Simulation summary

With rev-vdW-DF2, we obtain for CH₃N(CH₃)CH₂CHN(CH₃)CH₃ adsorbate on Ni-terminated δ-Ni₂Si(100) (lattice axes b < a < c) a d(N_ads–Ni_surf), shortest of 2.01 Å, a d(C_ads–Ni_surf), shortest of 1.95 Å, a largest C-N bond length inside the adsorbate of 1.49 Å and a length of the C–C bond in the adsorbed state of 1.51 Å. With RPBE, we obtain for atomic N adsorbed on bare Ni(111) (coverage 1.20 per nm²) a length of the shortest adsorbate-to-surface N-Ni bond of 1.76 Å.